| compound | system | method | remark | result |
|---|---|---|---|---|
| amorphous InGaZnO4 | Zn atom (neighbours O at 1.92, 2.00 and 2.08 Å; H at 1.69 Å; nearest metal Ga at 2.99 Å; 1.69 Å from the defect) at an O vacancy holding two H (charge 0; as two H on metals; the missing O was bonded to 1 Ga and 2 Zn; nearest metals Zn at 1.5 Å, Zn at 2.7 Å, Zn at 2.8 Å, Zn at 3.5 Å and Ga at 3.5 Å) | LAK on r2SCAN geometries | such values missed their lab check; a learned potential made the glass; the structure isn't a minimum in HSE06; includes a lasting rearrangement of the glass | nuclear quadrupole coupling constant C_Q of ⁶⁷Zn 20.4 MHz; asymmetry parameter η of the electric field gradient tensor 0.55 |
| Ga-Zn-O in the amorphous phase (Ga:Zn at. ratio 1:2) | Zn atom (bonded to 4 O at 1.92 to 2.02 Å) (the higher in coupling of 2 such), defect-free, quenched sample 1 | r2SCAN with semicore states | such values missed their lab check; a learned potential made the glass | nuclear quadrupole coupling constant C_Q of ⁶⁷Zn 18.6 MHz |
| amorphous In-Ga-Zn-O (In:Ga:Zn = 1:1:2) | Zn atom (bonded to 4 O; 3.11 Å from the defect) at interstitial H (charge -1; as a hydroxyl; nearest metals Ga at 2.5 Å, In at 2.7 Å, Ga at 2.8 Å, In at 3.0 Å and Zn at 3.1 Å) | HSE06 on r2SCAN geometries | such values missed their lab check; a learned potential made the glass; the structure isn't a minimum in HSE06; metals trap two of the electrons, and in HSE06 such forms are almost never as stable as charge +1; includes a lasting rearrangement of the glass | nuclear quadrupole coupling constant C_Q of ⁶⁷Zn -14.1 MHz |
| amorphous In-Ga-Zn-O (In:Ga:Zn = 3:1:1) | Zn atom (bonded to 4 O; 3.44 Å from the defect) at an O vacancy (charge +2; the missing O was bonded to 2 In and 2 Zn; nearest metals In at 2.0 Å, Zn at 2.3 Å, Zn at 2.3 Å, In at 3.0 Å and Zn at 3.4 Å) | HSE06 on r2SCAN geometries | such values missed their lab check; a learned potential made the glass; includes a lasting rearrangement of the glass | nuclear quadrupole coupling constant C_Q of ⁶⁷Zn 16.3 MHz |
| amorphous In-Ga-Zn-O (In:Ga:Zn = 5:1:6) | Zn atom (bonded to 4 O; 3.53 Å from the defect) at an O vacancy holding two H (charge +2; as one H on metal and a hydroxyl; the missing O was bonded to 2 In and 1 Ga; nearest metals Ga at 1.7 Å, In at 2.1 Å, Zn at 3.2 Å, In at 3.3 Å and Zn at 3.4 Å) | DFT (r2SCAN) | such values missed their lab check; a learned potential made the glass | nuclear quadrupole coupling constant C_Q of ⁶⁷Zn 18.8 MHz; asymmetry parameter η of the electric field gradient tensor 0.37 |
| Ga-Zn-O in the amorphous phase (Ga:Zn at. ratio 1:5) | Zn atom (bonded to 4 O; 3.40 Å from the defect) at an O vacancy holding one H (charge +1; as H on metal; the missing O was bonded to 1 Ga and 3 Zn; nearest metals Zn at 1.5 Å, Zn at 2.1 Å, Zn at 2.1 Å, Ga at 2.4 Å and Zn at 3.4 Å) | DFT (r2SCAN) | such values missed their lab check; a learned potential made the glass | nuclear quadrupole coupling constant C_Q of ⁶⁷Zn 25.1 MHz; asymmetry parameter η of the electric field gradient tensor 0.77 |
| amorphous In-Ga-Zn-O (In:Ga:Zn = 1:3:2) | Zn atom (bonded to 4 O at 1.93 to 2.01 Å), defect-free, quenched sample 5 | HSE06 on r2SCAN geometries | such values missed their lab check; a learned potential made the glass | nuclear quadrupole coupling constant C_Q of ⁶⁷Zn 12.5 MHz |
| In-Zn-O in the amorphous phase (In:Zn at. ratio 1:3) | Zn atom (bonded to 4 O; 3.82 Å from the defect) at interstitial H (charge +1; as a hydroxyl; nearest metals Zn at 2.4 Å, Zn at 2.4 Å, Zn at 2.4 Å, In at 2.5 Å and In at 2.7 Å) | DFT (r2SCAN) | such values missed their lab check; a learned potential made the glass; the sign means little, as η is near 1 | nuclear quadrupole coupling constant C_Q of ⁶⁷Zn 16.2 MHz; asymmetry parameter η of the electric field gradient tensor 0.92 |
| Ga-Zn-O in the amorphous phase (Ga:Zn at. ratio 1:1) | Zn atom (neighbours O at 1.94, 1.98 and 2.01 Å; H at 1.70 Å; nearest metal Ga at 2.81 Å; 1.7 Å from the defect) at an O vacancy holding two H (charge 0; as two H on metals; the missing O was bonded to 2 Ga and 1 Zn; nearest metals Ga at 1.8 Å, Zn at 1.9 Å, Ga at 2.2 Å, Zn at 3.2 Å and Ga at 3.2 Å) | HSE06 on r2SCAN geometries | such values missed their lab check; a learned potential made the glass | nuclear quadrupole coupling constant C_Q of ⁶⁷Zn 17.1 MHz; asymmetry parameter η of the electric field gradient tensor 0.49 |
| In-Zn-O in the amorphous phase (In:Zn at. ratio 1:2) | Zn atom (bonded to 4 O at 1.88 to 2.03 Å), defect-free, quenched sample 2 | HSE06 on r2SCAN geometries | such values missed their lab check; a learned potential made the glass; the sign means little, as η is near 1 | nuclear quadrupole coupling constant C_Q of ⁶⁷Zn -24.0 MHz |
| amorphous In-Ga-Zn-O (In:Ga:Zn = 1:3:6) | Zn atom (bonded to 4 O; 3.53 Å from the defect) at interstitial H (charge -1; as a hydroxyl; nearest metals Zn at 2.5 Å, Zn at 2.6 Å, In at 2.7 Å, Ga at 3.0 Å and Zn at 3.0 Å) | DFT (r2SCAN) | such values missed their lab check; a learned potential made the glass; it may ionize in a larger cell; metals trap two of the electrons, and in HSE06 such forms are almost never as stable as charge +1; includes a lasting rearrangement of the glass | nuclear quadrupole coupling constant C_Q of ⁶⁷Zn 32.9 MHz; asymmetry parameter η of the electric field gradient tensor 0.31 |
| amorphous In-Ga-Zn-O (In:Ga:Zn = 3:1:2) | Zn atom (bonded to 3 O at 1.86 to 2.18 Å), defect-free, quenched sample 3 | HSE06 on r2SCAN geometries | such values missed their lab check; a learned potential made the glass | nuclear quadrupole coupling constant C_Q of ⁶⁷Zn -47.1 MHz |
| amorphous In-Ga-Zn oxide (In:Ga:Zn = 2:1:1) | Zn atom (bonded to 3 O; to 4 O without the defect; 2.35 Å from the defect) at an O vacancy holding one H (charge -1; as H on metal; the missing O was bonded to 2 In and 2 Zn; nearest metals Zn at 1.5 Å, In at 2.1 Å, In at 2.2 Å, Zn at 2.4 Å and In at 3.4 Å) | DFT (r2SCAN) | such values missed their lab check; a learned potential made the glass; it may ionize in a larger cell; metals trap two of the electrons, and in HSE06 such forms are almost never as stable as charge +1 | nuclear quadrupole coupling constant C_Q of ⁶⁷Zn 54.3 MHz; asymmetry parameter η of the electric field gradient tensor 0.23 |
| amorphous In-Ga-Zn oxide (In:Ga:Zn = 1:1:4) | Zn atom (bonded to 4 O at 1.97 to 2.04 Å), defect-free, quenched sample 2 | HSE06 on r2SCAN geometries | such values missed their lab check; a learned potential made the glass | nuclear quadrupole coupling constant C_Q of ⁶⁷Zn 11.8 MHz |
| amorphous In-Ga-Zn oxide (In:Ga:Zn = 2:1:3) | Zn atom (bonded to 4 O; 2.40 Å from the defect) at interstitial H (charge -1; as a hydroxyl; nearest metals Zn at 2.4 Å, Zn at 2.6 Å, In at 2.7 Å, In at 2.7 Å and Zn at 2.8 Å) | HSE06 on r2SCAN geometries | such values missed their lab check; a learned potential made the glass; it may ionize in a larger cell; metals trap two of the electrons, and in HSE06 such forms are almost never as stable as charge +1; includes a lasting rearrangement of the glass | nuclear quadrupole coupling constant C_Q of ⁶⁷Zn 21.4 MHz |
| In-Zn-O in the amorphous phase (In:Zn at. ratio 1:1) | Zn atom (bonded to 4 O at 1.92 to 2.11 Å), defect-free, quenched sample 1 | r2SCAN with semicore states | such values missed their lab check; a learned potential made the glass | nuclear quadrupole coupling constant C_Q of ⁶⁷Zn 24.8 MHz |